Simulation summary

## monoclinic Fe$_5$Rh (C2/m, no. 12), (100) surface, thickness t = 12.9 Å
r²SCAN results
surface energy: 2.49 J/m2